Simulation summary

Compound; Symmetry; Case; Functional; Remark; Result; expt.
MgCdZn2Se4; Pmm2; In substituting for Mg, 1 in 4; HSE06 hybrid DFT; -; "calculated widest gap in the density of states around E_F 1.793 eV; calculated highest occupied to lowest unoccupied eigenvalue gap 0.000 eV"; -
half-Heusler TiPtGe; -; -; DD-r2SCANH; -; "calculated widest gap in the density of states around E_F 1.412 eV; calculated highest occupied to lowest unoccupied eigenvalue gap 1.412 eV"; -
ordered InP₀.₈Sb₀.₂; Cm; -; r2SCAN+D3(BJ); -; "calculated widest gap in the density of states around E_F 0.502 eV; calculated highest occupied to lowest unoccupied eigenvalue gap 0.502 eV"; -
CsB2TaO6; Pmn21; Nb substituting for Ta, 1 in 4; PBEsol0; -; "calculated widest gap in the density of states around E_F 5.552 eV; calculated highest occupied to lowest unoccupied eigenvalue gap 5.552 eV"; -
BaVS2O8; R-3; W substituting for V, 1 in 4; HSE06 hybrid DFT; doubtful; calculated widest gap in the density of states around E_F 1.758 eV; -
lithium niobite; P6₃/mmc; Pt-on-Nb substitution, on 1 of 8 sublattice sites; HSE06 hybrid DFT; -; "calculated widest gap in the density of states around E_F 0.452 eV; calculated highest occupied to lowest unoccupied eigenvalue gap 0.452 eV; total spin magnetic moment of the cell 1 Bohr magnetons; maximum local spin moment 0.120 Bohr magnetons"; -
Cd₂Hg₅Te₇; I4̄m2; neutral Cd vacancy, 28-atom simulation cell; HSE06 hybrid DFT; doubtful: the moment doesn't fit the electron count, so bands are partly filled on this k-mesh; "calculated widest gap in the density of states around E_F 0.235 eV; calculated highest occupied to lowest unoccupied eigenvalue gap 0.000 eV; total spin magnetic moment of the cell 0.750 Bohr magnetons; maximum local spin moment 0.209 Bohr magnetons"; -
ordered In₀.₅Al₀.₅P₀.₂₅Sb₀.₇₅; P4̄m2; As-on-P substitution, on 1 of 4 sublattice sites; HSE06 hybrid DFT; -; "calculated widest gap in the density of states around E_F 1.039 eV; calculated highest occupied to lowest unoccupied eigenvalue gap 1.039 eV"; -
Tl₃OAt; P6₃/mmc; neutral At self-interstitial, 30-atom simulation cell; r2SCAN+D3(BJ)-ATM; -; "calculated widest gap in the density of states around E_F 0.856 eV; calculated highest occupied to lowest unoccupied eigenvalue gap 0.289 eV"; -
ScSbSe₂Te; -; 2D sheet; HSE06 hybrid DFT; -; "calculated widest gap in the density of states around E_F 1.528 eV; calculated highest occupied to lowest unoccupied eigenvalue gap 1.528 eV"; -
bixbyite In2O3; Ia-3; Fe substituting for In (site 1 of 2), 1 in 16; GW (G0W0@HSE06); -; "calculated widest gap in the density of states around E_F 2.383 eV; calculated highest occupied to lowest unoccupied eigenvalue gap 2.383 eV"; undoped In2O3 (bixbyite, Ia-3): optical gap 3.71 eV
Al₂V₂O₇; C2/c; neutral O vacancy (site 3 of 4), 44-atom simulation cell; r2SCAN50; -; "calculated widest gap in the density of states around E_F 3.871 eV; calculated highest occupied to lowest unoccupied eigenvalue gap 3.871 eV; total spin magnetic moment of the cell 10 Bohr magnetons; maximum local spin moment 1.545 Bohr magnetons"; -